Simulation summary

r²SCAN ΔSCF on HSE06 geometries run on HfO2/SiO2 on a (001)-oriented silicon substrate, Si atom (bonded to 1 O at 1.65 Å, 1 Br at 2.24 Å and 2 Si at 2.29 to 2.31 Å; bonded to the added Br; 0.8 Å into the Si from the Si/SiO2 interface at the channel's upper face) at a Si dangling bond (backed by two Si and one O) with added Br (charge 0; 0.2 Å into the Si from the Si/SiO2 interface at the channel's upper face) in a stack (remark: atoms' shifts narrowly missed their lab check; one small model of the interface; the frozen core made Si's shifts 12% too large in test molecules) finished: Si 2p binding energy minus its mean over interior atoms of the silicon without the defect = 1.61 eV
LC-ωPBE-D3(BJ)/SMD//B3LYP-D4 run on aqueous In(OH)F(H2O)-NHIn(OH)2(H2O) + HF2⁻ reaction (In–N cleavage, InN cluster model), 3 additional explicit water molecules, 1 M etchant, pathway in which the metal first binds the incoming group (remark: this method missed its lab check; the metal has fewer neighbors than in many solids, so may react far more easily than its film; the metal may hold too few waters; ωB97M-V's barriers on metals are below measured ones; forms with a further bridge, which can be much lower, were left out) finished: activation free energy at 25 °C (largest rise from the reactants or any earlier minimum) = 73.6 kJ/mol, log10(k_Eyring/s⁻¹) per bond at 25 °C with 1 mol/L etchant = -0.1
LAK on r²SCAN geometries run on amorphous 1:3:2 indium-gallium-zinc oxide, Zn atom (neighbours O at 1.95, 1.97, 2.05 and 2.43 Å; nearest metal Ga at 2.70 Å; 1.87 Å from the defect) at an O vacancy holding one H (charge 0; as H on metal; the missing O was bonded to 2 Ga and 1 Zn; nearest metals Ga at 1.7 Å, Zn at 1.9 Å, Ga at 1.9 Å, Ga at 2.9 Å and Zn at 3.5 Å) (remark: a learned potential made the glass; this form is never the stable one in HSE06) finished: Ns↑ − Ns↓ in the atom's PAW sphere = 0.036 electrons, p contribution to the atom's net spin in its projector augmented-wave (PAW) sphere = 0.050 electrons, d component of the site-projected spin magnetisation (PAW sphere) = 0.017 electrons
transition-state theory on r²SCAN+rVV10 run on bare Pt(111), reaction Hf(NMe2)4 → Hf(NMe2)3* + NMe2* (Hf(NMe2)4 = tetrakis(dimethylamido)hafnium) at a full inhibitor layer of trimethoxy(propyl)silane (bound by Si(nPr)(OMe)3 → SiC6H15O3* + ½ H2; 1.8 per nm²), 1.67 nm² cell, gas at 10 Pa (remark: not checked against measurements; an unconfirmed saddle; the product can fall back, so it assumes a further step that takes 1 s; with estimated vibrations) finished: log10 of net reaction events per site per second at 150 °C, disregarding competing reactions = -12.1, log10 of net reaction events per site per second at 250 °C, disregarding competing reactions = -13.3, log10 of net reaction events per site per second at 350 °C, disregarding competing reactions = -14.1
transition-state theory on HSE06-D3(BJ)//r²SCAN+rVV10 run on amorphous HfO2 film surface with an areal OH density of 6.7/nm², reaction O-H* + HfCl4 → O-HfCl3* + HCl at a full inhibitor layer of trimethoxy(propyl)silane (bound by Si(nPr)(OMe)3 + H* → SiC5H13O2* + CH4O; 2.5 per nm²), 10 Pa gas pressure, 1.19 nm² cell (remark: not checked against measurements; from a constrained structure, not a true saddle; one patch of a glass that a learned potential made; the true top may be higher; with estimated vibrations) finished: log10 of net reaction events per site per second at 150 °C, disregarding competing reactions = -7.0, log10 of net reaction events per site per second at 250 °C, disregarding competing reactions = -5.8, log10 of net reaction events per site per second at 350 °C, disregarding competing reactions = -5.1
hybrid DFT (HSE06) run on cuprite (Cu2O), interstitial sodium atom (Na_i), in the lowest-energy configuration along its migration path (remark: not checked against measurements) finished: relaxation volume in charge state +1 with the Fermi level at the valence band maximum = 3.4 Å^3, ΔV_rel (q = +1, EF = EC) = 7.2 Å^3
r²SCAN+rVV10 run on adatom of N on the S face of free-standing Janus 2H-MoSSe monolayer (remark: the same atoms are lower as another defect; not checked against measurements) finished: binding energy of the free neutral atom to the sheet (positive if bound) = 1.20 eV
transition-state theory on HSE06-D3(BJ)//r²SCAN+rVV10 run on adsorbate-free AlN(11-20), reaction NH3(g) → NH2* + H* (dissociative adsorption; NH2 goes to the Al atom and H to the N atom) at two bonded surface atoms (bare Al and bare N), A = 1.07 nm² per surface cell (remark: r2SCAN+rVV10 missed its lab check on barriers) finished: log10 of the reaction rate per free site in s⁻¹ from the gas at 1 Torr and 1350 °C = 4.8, log10 of the reaction rate per free site in s⁻¹ from the gas at 1 Torr and 1600 °C = 4.6, log10 k (s⁻¹) for barrier crossing from the adsorbed state, 1100 °C = 9.0, log10 k (s⁻¹) for barrier crossing from the adsorbed state, 1350 °C = 9.7, log10 k (s⁻¹) for barrier crossing from the adsorbed state, 1600 °C = 10.3
a collision-limit estimate on CCSD(T)//PBE0-D3(BJ) run on gas-phase reaction Ta(NEt)Cl3 → Ta(NEt)Cl2 + Cl (remark: not checked against measurements) finished: log10 of an upper bound on the high-pressure rate constant in s⁻¹ at 200 °C = -34.5, log10 of an upper bound on the high-pressure rate constant in s⁻¹ at 300 °C = -25.5, log10 of an upper bound on the high-pressure rate constant in s⁻¹ at 400 °C = -19.1
HSE06 ΔSCF on r²SCAN+rVV10 geometries run on beta-Si3N4 (0001) (clean surface), C atom (bonded to 3 H and Al, and to Si of the surface) of intact adsorbed AlMe2Cl, surface coverage 0.67 nm⁻² (remark: not checked against measurements; the surface is metastable, as it has a lower form; at best metastable, as a reacted form is lower) finished: C 1s XPS chemical shift vs. gas-phase Al(CH3)2Cl (its C bonded to 3 H and Al) = 1.24 eV
ωB97X-D3(BJ) run on gaseous Ir(SiH3)(CO)4⁻, doublet, anion of: tetracarbonyl(silyl)iridium finished: min. Hirshfeld spin pop., single carbonyl ligand = 0.04, max Hirshfeld ρ_spin on one CO ligand = 0.62
transition-state theory on rev-vdW-DF2//r²SCAN+rVV10 run on amorphous Al2O3 film surface with an areal OH density of 7.2/nm², reaction O-[C3H9Si]* + Mo(NtBu)2(NMe2)2 → O-Mo(NtBu)2(NMe2)* + [C3H9Si]NMe2 (Mo(NtBu)2(NMe2)2 = bis(tert-butylimido)bis(dimethylamido)molybdenum) at a full inhibitor layer of (dimethylamino)trimethylsilane (bound by SiMe3(NMe2) + H* → SiC3H9* + C2H7N; 2.7 per nm²), 10 Pa gas pressure, 1.11 nm² cell (remark: not checked against measurements; crowded by its periodic images; one patch of a glass that a learned potential made; the slab has a lower form; with estimated vibrations) finished: Arrhenius activation energy of the surface reaction starting from the adsorbed state at 250 °C = 2.36 eV, log10 of the surface reaction rate constant relative to the adsorbed state, k in s⁻¹, T = 250 °C = -12.5
r²SCAN on PBEsol geometries run on Mo3Al (space group Pm-3n, #223), randomly distributed substitutional Mo on Al sites, 3.1 defects per 100 lattice sites, i.e. 12% of the Al sublattice finished: DOS at EF = 0.46 states/(eV atom)
hybrid DFT (HSE06) run on beta-Ga2O3 (space group C2/m, #12), cobalt atom occupying a gallium lattice site (CoGa), charge +1, spin 1/2, on the Ga site with 6 O at a mean 2.00 Å, about Cs symmetry, nucleus: Co with 6 O at 1.84 to 1.95 Å, part of the defect and with the most spin finished: spin density integrated over the atom's Voronoi cell = 1.072 electrons, Ns↑ − Ns↓ in the atom's PAW sphere = 0.007 electrons, l = 1 component of the spin population in the atom's PAW sphere = 0.015 electrons, Nd↑ − Nd↓ in the atom's PAW sphere = 1.045 electrons
RPBE//rev-vdW-DF2 run on CH3-covered Al/Ni-terminated NiAl(110), in-plane cell area 0.94 nm² (remark: not checked against measurements; the surface itself rearranges; at best metastable in rev-vdW-DF2; a forced packing, past saturation) finished: E_ads per adsorbate at 12.8 nm⁻² (average, negative = bound) = -0.41 eV
optB88-vdW//rev-vdW-DF2 run on ScI3* on ScSi(010) (Sc/Si termination, cell with c < a < b) (remark: the same calculation in rev-vdW-DF2 missed its lab check on binding energies) finished: adsorption Gibbs free energy ΔG_ads(T, p) at T = 200 °C and p = 10 Pa, harmonic approximation = -2.92 eV, adsorption Gibbs free energy ΔG_ads(T, p) at T = 300 °C and p = 10 Pa, harmonic approximation = -2.64 eV, adsorption Gibbs free energy ΔG_ads(T, p) at T = 400 °C and p = 10 Pa, harmonic approximation = -2.36 eV
PBE0-D3(BJ) run on the gas-phase reaction Co(dmap)2 → Co(dmap) + dmap, dmap: 1-dimethylamino-2-propoxo (remark: not checked against measurements) finished: bond dissociation energy at 298 K (as an enthalpy) = 446.8 kJ/mol, entropy of reaction at 298 K and 1 bar = 247 J/(mol K)
DFT (r2SCAN) run on TiSi (space group Pnma, #62), O bound to the Si vacancy, oxygen with 5 Ti in its first coordination shell finished: QTAIM atomic charge q(O) = -1.32 e, O Bader volume = 11.1 Å^3
RPBE ΔSCF on r²SCAN+rVV10 geometries run on clean Ru(0001), surface Ru atom (bonded to H and 9 Ru; level with the adsorbate-free surface's top heavy atom; one of 2 alike) beside intact adsorbed Mo(NMe2)4, surface coverage 0.99 nm⁻² (remark: its lab check passed, but had no case like this) finished: Ru 3d5/2 binding energy (referenced to the Fermi level, calibrated to one measured line) = 279.66 eV, Ru 3d5/2 relative binding energy (substrate line set to zero) = -0.33 eV
ωB97M(2)//PBE0-D3(BJ) run on gas-phase reaction Mg(acac)2(SMe2) → Mg(acac)2 + Me2S, acac: acetylacetonato (remark: not checked against measurements) finished: bond dissociation energy at 298 K (as an enthalpy) = 35.4 kJ/mol
a collision-limit estimate on r²SCAN-D4//PBE0-D3(BJ) run on gas-phase reaction Te(iBu)Cl → TeCl + iBu (remark: not checked against measurements; spin-orbit coupling is treated only roughly) finished: log10 of an upper bound on the high-pressure rate constant in s⁻¹ at 200 °C = -3.2, log10 of an upper bound on the high-pressure rate constant in s⁻¹ at 300 °C = 0.7, log10 of an upper bound on the high-pressure rate constant in s⁻¹ at 400 °C = 3.4
r²SCAN-D4/SMD//B3LYP-D4 run on aqueous cleavage of the Ge-Ge bond of Ge(GeH3)(OH)2-GeH3 (a cluster model of germanium) by water (helped by F⁻), 3 additional explicit water molecules, 1 M etchant, associative pathway, not the lowest path found (remark: this method missed its lab check; ωB97M-V's barriers for Ge and SiGe are far above those from measured etch rates) finished: activation free energy at 25 °C (largest rise from the reactants or any earlier minimum) = 105.1 kJ/mol
ωB97M-V/C-PCM//B3LYP-D4 run on the aqueous cleavage of the Ga-N bond of Ga(OH)2(H2O)-NHGa(OH)2(H2O) (a cluster model of GaN) by two HF, 3 further explicit waters, etchant at 1 mol/L, its parts already together, a path on which the metal first binds the new group (remark: this method missed its lab check; the change with temperature is unreliable; rough, as its top isn't a saddle; the metal has fewer neighbors than in many solids, so may react far more easily than its film; the metal may hold too few waters; ωB97M-V's barriers on metals are below measured ones; forms with a further bridge, which can be much lower, were left out) finished: log10(k_Eyring/s⁻¹) per bond at 80 °C with 1 mol/L pre-associated etchant = 3.3
rev-vdW-DF2//r²SCAN+rVV10 run on β-ZrF4(100), reaction Zr* + F* + SiH4(g) → ZrH* + SiH3F(g) at a top Zr atom (originally bonded to 6 F), 1.54 nm² cell (remark: not checked against measurements) finished: reaction energy of the ligand's uptake = 1.11 eV